GaAlAsSb in Pmc2₁, (010) surface, 7.2-Å-thick slab | HSE | surface energy γ: 0.48 J/m^2
CdInSbS in R3m, (112̄0) surface, 4.4-Å-thick slab | GGA-PBEsol | surface energy γ: 0.28 J/m^2
PtSeTe in P2₁/m, (010) surface, 5.9-Å-thick slab | GGA-PBEsol | surface energy γ: 0.87 J/m^2
Pb₅Se₂Te₃ in Immm, (100) surface, 8.9-Å-thick slab | WC (remark: doubtful: it includes the strain energy of another functional's geometry) | surface energy γ: 0.38 J/m^2
RhPd5 in Cmmm, (100) surface, 7.7 Å film | GGA-PBEsol | surface energy γ: 2.03 J/m^2
RuNi₂Al₃ in P4/mmm, (101) surface, 8.4-Å-thick slab | rMS-RPBEl (remark: doubtful: it includes the strain energy of another functional's geometry) | surface energy γ: 2.61 J/m^2
URh₂Ge₂ in P4/nmm, (100) surface, 8.3-Å-thick slab | CHGNet 0.3.0 (machine-learned potential) (remark: not the ground state) | surface energy γ: 0.84 J/m^2
Sc₂ZrPd in P4/mmm, (110) surface, 4.6-Å-thick slab | HISS (remark: doubtful: it includes the strain energy of another functional's geometry) | surface energy γ: 1.25 J/m^2